Computed values

We ran optB88-vdW on Nb₆AlSb in Pm-3 and found that its calculated electronic band gap is 0.00 eV. When ordered GaP₀.₅Sb₀.₅ in P-4m2 (P-4m2-ordered, unlike-pair fraction 17%) is calculated with HSE06@PBE, the calculated electronic band gap is 0.75 eV. Experimentally, unstrained AlN (zinc blende, F-43m) has a band gap of 5.34 eV (indirect). When AlN in F-43m (under uniaxial strain of +2.4% in the [111] direction, other dimensions fixed) is calculated with PBE0, the calculated electronic band gap is 5.18 eV. We ran GW (G₀W₀@PBE) on Zn3SSeTe in P3m1 (-0.75% biaxial strain in the (0001) plane) and found that its calculated electronic band gap is 0.81 eV. We ran LDA on NaTaSO₂ in P4/mmm and found that its calculated electronic band gap is 1.25 eV. When PtGa2 (Fm-3m) is measured, the band gap is 0 eV (CaF2 type, a metal, no gap). When fluorite-type PtGa2 in Fm-3m is calculated with optB86b-vdW, the calculated electronic band gap is 0.00 eV. When Ga4SiO8 in C2/m (at 1.5 GPa) is calculated with r2SCAN, the calculated electronic band gap is 3.37 eV. Experimentally, BeAl2O4 (Pnma) has a band gap of 9.0 eV (chrysoberyl, single crystal). We ran HSE06 on BeAl2O4 in Pnma and found that its calculated electronic band gap is 7.96 eV.